First-principles data

SrSn3Te4 (P4/mmm), electrons by HSE06 with spin–orbit coupling => peak thermoelectric power factor per relaxation time at 600 K for a thermopower magnitude of 100 μV/K or more 53 ×10¹⁰ W/(m K² s)
Bi₂Te₂Se(0001)/SiC(110) (F4̄3m) by r²SCAN+rVV10 with HSE06 band edges (remark: this method missed its lab check) => band offset CBM(Bi₂Te₂Se) − CBM(SiC) -1.51 eV